clean (001) surface of silicon with 2×1 periodicity, reaction Si3H8(g) → SiH(SiH3)2* + H* (dissociative adsorption; SiH(SiH3)2 goes to the Ge atom and H to the Si atom) at the two atoms of one dimer (bare Si and bare Ge), periodic surface cell, 2.36 nm² / r²SCAN+rVV10 / transition-state interatomic distance of the Si–Ge bond made in the reaction 2.92 Å / transition-state interatomic distance of the H–Si bond made in the reaction 1.63 Å / R(Si-H) in the transition-state geometry, bond broken 1.71 Å / lower bound on ν‡ (imaginary mode, absolute value) 98 cm⁻¹
Ge(001)-(2×1):H surface, apart from the reacting sites, reaction SiH4(g) → SiH3* + H* (dissociative adsorption) at the two atoms of one dimer (bare Ge and bare Ge), periodic surface cell, 2.56 nm² / r²SCAN+rVV10 / transition-state interatomic distance of the Si–Ge bond made in the reaction 2.79 Å / transition-state interatomic distance of the H–Ge bond made in the reaction 1.69 Å / R(Si-H) in the transition-state geometry, bond broken 1.73 Å / lower bound on ν‡ (imaginary mode, absolute value) 244 cm⁻¹